With r2SCAN meta-GGA, we obtain for a (110)-cut slab of RuSc2Sn (about 9 Å thick (on the ordered crystal's own axes), with Fe for the outermost Ru) (remark: doubtful) a work function φ of 3.83 eV. Calculations on the (100) surface of Cu5Al2Si [I4/mmm] (7.5 Å film) with r2SCAN meta-GGA (remark: doubtful: the cells may differ in a second way, such as a distortion that only some of them made, so their differences needn't come from the stated change) yield a work function φ of 4.32 eV. Calculations on a (001)-cut slab of N3Sc2Zr2 (about 11 Å thick (on the ordered crystal's own axes), with Hf for the outermost Zr) with r2SCAN meta-GGA yield a work function φ of 3.69 eV. Calculations on the (100) surface of Co3Ni2O8 [C2/m] (13.3 Å film) with r2SCAN meta-GGA yield a work function φ of 5.62 eV. With MVS, we obtain for the (001) surface of monoclinic GaInZn [C2/m] (17.9 Å film) (remark: doubtful: the run may have ended in a false, metastable or unconverged electronic or spin state) a work function φ of 4.22 eV. With r2SCAN meta-GGA, we obtain for a (100)-cut slab of CoNi2Ta (about 7 Å thick, with Ru for the outermost Co) a work function φ of 4.60 eV. With vdW-DF-cx, we obtain for the (010) surface of MoRuAl4 [Cmmm] (4.2 Å film) a work function φ of 3.24 eV. With HISS, we obtain for a (101)-cut slab of CuIrRu (about 10 Å thick) a work function φ of 4.64 eV.